Calculated properties

crystal & system & theory & remark & ¹⁷O quadrupolar coupling constant C_Q [MHz] & quadrupolar asymmetry parameter η$_Q$ \\
\hline
amorphous InGaZnO4 of low density (4.75 g/cm³) & O atom (neighbours Zn at 1.82 Å (which has 3 O), In at 2.10 Å (5 O), In at 2.23 Å (5 O); 3.91 Å from the defect) at an O vacancy (charge 0; the missing O was bonded to 3 In and 1 Ga; nearest metals In at 2.0 Å, Ga at 2.0 Å, In at 2.2 Å, In at 2.5 Å and Zn at 3.5 Å) & LAK on r2SCAN geometries & such values missed their lab check; a learned potential made the glass & 3.77 & 0.61 \\